Simulation summary

When a 2D sheet of GeSb₂Se₄ is calculated with PBE+D2 (remark: doubtful), the ionization potential is 5.60 eV. When a sheet of AlSe (-0.75% uniaxial strain along a shortest lattice vector) is calculated with DFT (PBEsol), the ionization potential is 5.17 eV. When a 2D sheet of SSeW is calculated with r2SCAN meta-GGA (remark: doubtful), the ionization potential is 5.29 eV. We ran DFT-LDA on a 2D sheet of ordered PtS₀.₅Se₁.₅ (remark: doubtful) and found that its ionization potential is 5.60 eV.